First-principles data

Q: What does rev-vdW-DF2 give for an adlayer of iPr-amd on Ni(111) (1.32 nm² cell, iPr-amd: N,N'-diisopropylacetamidinate) (remark: the surface itself rearranges; at best metastable in rev-vdW-DF2; a forced packing, past saturation)?
A: The Φ at 3.0 adsorbates per nm² is 3.61 eV and the layer-averaged Bader charge of the adsorbates at a surface density of 3.0 nm⁻² is -0.48 e.

Q: What does ωB97M-V//ωB97X-D3(BJ) give for the gas-phase dissociation MoCp(CO) → MoCp + CO (remark: not checked against measurements; a ground state's spin is unsure)?
A: The D_0 is 2.04 eV.

Task: estimate the ωB97M-V//r²SCAN+rVV10 result for the reaction GeH4 → GeH3* + H* (with the H going to the surface's O) on amorphous HfO$_{2}$ with 6.7 OH per 100 Å² of surface (surface cell area 1.19 nm²) (remark: not checked against measurements; one patch of a glass that a learned potential made; other bonds change too).
Answer: ΔE$_{r}$ for forming the adsorbed products from the non-interacting reactants 0.42 eV

Task: estimate the HSE06 ΔSCF result for an O atom (bonded to 3 Al at 1.77 to 1.92 Å; 5.5 Å from the defect's centre; 5.2 Å into the amorphous Al2O3 from the interface) at an O vacancy (charge 0; 5.8 Å into the amorphous Al2O3 from the interface) in a stack of cation-terminated In$_{0.5}$Ga$_{0.5}$As(001)/Al$_{2}$O$_{3}$ heterostructure (remark: atoms' shifts narrowly missed their lab check; one small model of the interface; the alloy is an ordered stand-in; not converged with the cell's size).
Answer: O 1s binding energy shift with respect to the same atom without the defect 0.23 eV

Task: estimate the PBEsol ΔSCF on r²SCAN+rVV10 geometries result for a Si atom (in a molecule with no bond to the surface; bonded to 2 H and 2 N) of intact adsorbed SiH2(NEt2)2 on SiO$_{2}$ (amorphous, Si-CH$_{3}$ coverage 4.1 nm⁻²) (areal coverage of 0.69 per square nanometer) (remark: not checked against measurements; one small patch, and a learned potential made the glass).
Answer: core-level Si 2p3/2 binding-energy shift (relative to Si bonded to 2 H and 2 N in gaseous SiH2(NEt2)2) -0.82 eV

Task: estimate the LDA result for barium-doped HfO$_{2}$ in the polar Pca2_1 phase, Ba on 3.12% of cation sites with compensating V_O on 1.56% of O sites ((001)-oriented film, ε = 0% (biaxial), one Hf$_{31}$BaO$_{63}$ special quasirandom structure, monodomain, x1 along the long cell axis, x3 along P referenced to fluorite) (remark: not checked against measurements).
Answer: piezoelectric coefficient e$_{33}$ -1.51 C/m2, piezoelectric coefficient e$_{31}$ -1.27 C/m2, piezoelectric coefficient e$_{32}$ -1.53 C/m2, piezoelectric coefficient e$_{15}$ -0.17 C/m2 and piezoelectric coefficient e$_{24}$ 0.62 C/m2

Q: What does r²SCAN-D4//ωB97X-D3(BJ) give for the gas-phase dissociation GeCl2(NMe3) → GeCl(NMe3) + Cl (remark: not checked against measurements)?
A: The D_0 is 4.17 eV.

Task: estimate the rev-vdW-DF2//r²SCAN+rVV10 result for the reaction H* + H* → H2(g) (recombinative desorption; both atoms leave one Ge atom) with both atoms from the first of two neighbouring top atoms that aren't dimerised (GeH-H and GeH-H) on H-covered Si(001)-2×1, with its top layer of Ge (2.36 nm² supercell) (remark: not checked against measurements; includes a rearrangement after desorption).
Answer: ΔE$_{des}$ of the gaseous product -0.25 eV